Calculated properties

Formula; Symmetry; System; Functional; Remark; Result
Al(CH₃CH(CH₂)CH₃)Cl* decomposition to Al(CH₃CH(CH₂)CH₃)* + Cl* on the aluminum-terminated (100) surface of RuAl; -; -; harmonic transition-state theory on r2SCAN+rVV10//rev-vdW-DF2; the same calculation in rev-vdW-DF2 missed its lab check on barriers; "log₁₀ of the forward rate constant kf (s⁻¹) at 200 °C 5.6; log₁₀ of the forward rate constant kf (s⁻¹) at 300 °C 6.9; log₁₀ of the forward rate constant kf (s⁻¹) at 400 °C 7.8; log10 of the reverse rate constant in s⁻¹ at 300 °C, per site at unit coverages 12.0"
C; Fd3̄m, cubic; Zn substitutional (Zn_C), defect charge +1, spin moment 3 μB, phonon-electron scattering not included; PBEsol (partly with r2SCAN force constants) + T-matrix and Boltzmann transport; "the same calculation in r2SCAN missed its lab check on dopants that give free carriers; leaves out scattering by the defect's spin or reorientation; from a small supercell, whose images affect the defect strongly"; "defect concentration at which κ_latt(300 K) is 10% below its defect-free value 1.6e+18 cm^-3; defect concentration at which κ_latt(300 K) is 50% below its defect-free value 2.5e+19 cm^-3"
Mo; Im3̄m, cubic; migration of a substitutional W impurity atom into a neighboring V_Mo, d = 2.73 Å, Δ(x, y, z) = (0.5, 0.5, 0.5) in fractional coordinates; r²SCAN; not checked against measurements; migration barrier 1.62 eV
the reaction Ti(N(CH3)2)2Cl* + Al(CH3)2Cl2* → Ti(N(CH3)2)2(CH3)Cl* + Al(CH3)Cl2* on Al-terminated γ-TiAl(110); -; -; optB88-vdW//rev-vdW-DF2; "the same calculation in rev-vdW-DF2 missed its lab check; the program warned about an electronic state; close to its periodic image, so may depend on the cell's size; only an estimate, as no saddle converged"; transition-state energy relative to the separately adsorbed reactants 1.25 eV
antipolar Pbca-Hf₀.₅Zr₀.₅O₂ with 6.25% of the host cations replaced by germanium; -; Hf₁₅Zr₁₅Ge₂O₆₄ SQS supercell, one configuration, matched to the polar phase's (001) plane at -1% biaxial strain, own lowest-energy orientation; GGA-PBEsol; not checked against measurements; relative energy (polar Pca2_1 film = 0) 1.5 meV per formula unit
rutile SnO₂; -; vanadium substitutional on Sn, q = +1, defect density 1×10²⁰ cm⁻³, without phonon-carrier scattering; r2SCAN + T-matrix and Boltzmann transport; "this method missed its lab check on dopants that give free carriers; the change in the bonds probably reaches beyond the atoms calculated"; "average defect scattering rate of 1.5 THz phonons from mass contrast alone 0.25 ns⁻¹; average defect scattering rate of 2 THz phonons from mass contrast alone 0.82 ns⁻¹; average defect scattering rate of 3 THz phonons from mass contrast alone 5.0 ns⁻¹; average defect scattering rate of 4 THz phonons from mass contrast alone 23 ns⁻¹; average defect scattering rate of 6 THz phonons from mass contrast alone 46 ns⁻¹; average defect scattering rate of 8 THz phonons from mass contrast alone 38 ns⁻¹"
amorphous-phase In₂O₃; -; "O atom (bonded to 4 In; 3.83 Å from the defect) at an O vacancy holding two H (charge +2; as one H on metal and a hydroxyl; the missing O was bonded to 4 In; nearest metals In at 2.1 Å, In at 2.5 Å, In at 2.8 Å, In at 2.9 Å and In at 3.5 Å)"; LAK on r2SCAN geometries; "such values missed their lab check; a learned potential made the glass"; ¹⁷O quadrupolar coupling constant C_Q -1.53 MHz
gaseous GaO⁺; -; triplet, cation of: gallium monoxide; PBE0-D3(BJ)//ωB97X-D3(BJ); the singlet is spin-contaminated, so the true gap is probably about twice this; triplet-to-singlet electronic energy change 0.32 eV
an adlayer of Cp on Si-terminated HfSi(210) (axes b < c < a); -; 2.14 nm² cell; RPBE//rev-vdW-DF2; not checked against measurements; "average formation energy per adsorbate with respect to CH₄ and H₂ gases, 3.3 adsorbates/nm² 6.38 eV; average formation energy per adsorbate with respect to CH₄ and H₂ gases, 3.7 adsorbates/nm² 6.51 eV"
Hf(OtBu)4 adsorbed on β-Si3N4(0001) with 6.0 F and 6.0 NH per nm²; -; coverage 0.67 per nm², intact; RPBE-D3//r2SCAN+rVV10; not checked against measurements; binding energy to the surface (negative if bound) -0.83 eV
Cu(acac)2 adsorbed on Al-terminated θ-CuAl2(001) precovered with 1.6 acac per nm²; -; 1.83 nm² cell, acac: acetylacetonate; optB88-vdW//rev-vdW-DF2; "the same calculation in rev-vdW-DF2 missed its lab check on clean surfaces; the surface itself rearranges; the layer rearranges into a higher form than its reference, and a lower one may exist; it may split as it lands; a bond is so stretched that an adsorbate may be little more than its pieces"; change in adsorption energy relative to the clean surface (positive = weaker binding) 0.19 eV
ferroelectric orthorhombic HfO₂; -; Si–Si complex (Si_Hf–Si_Hf), lowest formation energy configuration for each q; HSE06; not checked against measurements; "defect relaxation volume for q = 0 -8.3 Å3; slope of the defect formation energy versus biaxial strain in the (001) plane (tensile positive) for charge state 0 -16 meV/%; formation energy change per unit tensile strain under [100] uniaxial stress, defect charge 0 -130 meV/%"
Si(111):H with one H per top Si; -; etch step (*Si)3SiH + H2O(g) → (*Si)2SiH(OH) + *SiH (H2O breaking the Si-Si back bond), 1.15 nm² slab cell; r2SCAN+rVV10; -; "interatomic Si-O distance in the activated complex (bond made by the reaction) 1.81 Å; interatomic Si-H distance in the activated complex (bond made by the reaction) 1.83 Å; interatomic O-H distance in the activated complex (bond cleaved by the reaction) 1.15 Å; Si···Si separation in the transition state, a bond that is broken 3.07 Å; lower bound on the imaginary-mode wavenumber of the transition state 776 cm⁻¹"
diamond-cubic Ge; Fd3̄m, cubic; Li substitutional (Li_Ge), 1×10²⁰ cm⁻³ defects in the -3 charge state, Li displaced on relaxation into an interstitial–vacancy-like pair, without phonon–carrier scattering; PBEsol (partly with r2SCAN force constants) + T-matrix and Boltzmann transport; "the same calculation in r2SCAN missed its lab check on dopants that give free carriers; rough, as its electronic state depends on the k-points; the host's gap nearly or wholly closes in this functional; rough, as a distortion around the defect is nearly unstable; the force constants are rough; sensitive to a small gap between the defect's levels"; "relative reduction in κph (300 K) 64 %; increase in thermal resistivity at 300 K 36 m K/kW"
t-phase (P42/nmc) Hf₀.₅Zr₀.₅O₂ with Ca dopants on 3.12% of cation sites and both compensating (1.56%) and uncompensated (3.12%) vacancies on the O sublattice; -; no applied stress, one SQS realization with cell contents Zr₁₆Hf₁₅CaO₆₁; HSE06; "not checked against measurements; the tetragonal cell is distorted, and is tetragonal only on average"; theoretical Eg (counting any defect levels) 2.1 eV
hydroxylated ZrO₂(1̄11) in the monoclinic phase, with 4.5 bridging OH/nm²; -; "reaction [C5H13O2Si]* + Ru(tmm)(CO)3 → [C5H13O2Si]Ru(tmm)(CO)2* + CO (Ru(tmm)(CO)3 = tricarbonyl(trimethylenemethane)ruthenium) at a full inhibitor layer of trimethoxy(propyl)silane (bound by Si(nPr)(OMe)3 + H* → SiC5H13O2* + CH4O; 2.3 per nm²), lateral cell area 1.33 nm², under 10 Pa of gas"; transition-state theory on ωB97M-V//r2SCAN+rVV10; "not checked against measurements; from a constrained structure, not a true saddle; with estimated vibrations"; log10 of the forward rate constant from the adsorbed state (s⁻¹) at 250 °C -28.2
Si–C scission (cluster: SiF₃-CH₃, model for: low-k OSG, etchant: HF, solvent: water); -; no further explicit waters, etchant at 1 mol/L, direct path with no adduct; ωB97M-V/SMD//B3LYP-D4; this method missed its lab check; "Gibbs free energy of activation ΔG‡ at 25 °C for the greatest climb from the reactants or any previously reached minimum 168.4 kJ mol⁻¹; log10 of the reaction rate per bond in 1/s from the Eyring equation at 25 °C with 1 M etchant -16.7; log10 k_Eyring (second order, per bond, k in L mol⁻¹ s⁻¹, dilute limit, 25 °C) -16.7"
gaseous CuCp(N2); -; name: (cyclopentadienyl)(dinitrogen)copper; ωB97M-V//ωB97X-D3(BJ); "not checked against measurements; a structure keeps a stray imaginary mode"; adiabatic ionisation energy 7.52 eV
amorphous Ga-Zn-O with Ga:Zn = 1:2; -; "Zn atom (neighbours O at 1.92, 1.93, 1.94 and 2.28 Å; nearest metal Ga at 2.72 Å; 2.33 Å from the defect) at an O vacancy (charge +1; the missing O was bonded to 1 Ga and 2 Zn; nearest metals Ga at 1.7 Å, Zn at 2.0 Å, Zn at 2.3 Å, Ga at 3.2 Å and Ga at 3.5 Å)"; HSE06 on r2SCAN geometries; "a learned potential made the glass; this form is never the stable one in HSE06"; "site-projected s spin magnetisation (PAW sphere) -0.001 electrons; p-projected spin density integrated over the atomic PAW sphere 0.002 electrons; d-projected spin population within the atomic PAW sphere 0.006 electrons"
La,Cl-codoped polar orthorhombic ZrO₂ (Pca2₁) with La on 3.12% of cation sites and Cl on 1.56% of anion sites; -; no applied stress, one SQS realization with cell contents Zr₃₁LaO₆₃Cl; r2SCAN+rVV10; -; "ECN of Cl 3.1; mean bond length of chlorine atoms 2.502 Å"
SiH₄ on Ni(111); -; -; detailed balance with unit sticking on optB88-vdW//rev-vdW-DF2; "the same calculation in rev-vdW-DF2 missed its lab check on binding energies; some starts fell apart, so it may be short-lived"; "log10 of the desorption rate constant in s⁻¹ at 200 °C -2.6; log10 of the desorption rate constant in s⁻¹ at 300 °C 0.4; log10 of the desorption rate constant in s⁻¹ at 400 °C 2.5"
Al adatom on Al₃Nb(110) (D022 structure, Al-terminated); -; ideal bulk truncation, energetically most favorable termination; r²SCAN; this method missed its lab check on pure metals' adatoms; "Em (∥ [1̄10]) 0.91 eV; Ea of diffusion ∥ [1̄10], formation energy included, stoichiometric crystal at 300 °C 1.55 eV; Em⊥, migration barrier perpendicular to the [1̄10] direction 1.07 eV; effective diffusion barrier across [1̄10], formation energy plus migration barrier, stoichiometric crystal at 300 °C 1.70 eV"
P-doped amorphous SiO2 (PSG) with eight Si atoms for every P atom (simulation cell Si₃₂P₄O₇₄); -; reaction P-O + H2O → P-OH + H-O of one molecule with one P-O bond, mean from a sample of 3 typical bonds; r2SCAN on r2SCAN+rVV10 geometries; "barely checked against measurements; the glass is a bond-switching model; probably about 0.2 eV too low, to judge by coupled cluster on molecules; the H passes by way of another atom; at some sites a higher saddle may lie on the way"; E(TS) − E(free molecule) − E(empty glass) 1.62 eV
reaction Ir(CH2CHCH2)3(g) + 51/4 O2(g) → Ir(s) + 9 CO2(g) + 15/2 H2O(g); -; -; ωB97M(2) with measured sublimation enthalpies; the same calculation in ωB97M-V missed its lab check; ΔH_298K for the reaction -56.29 eV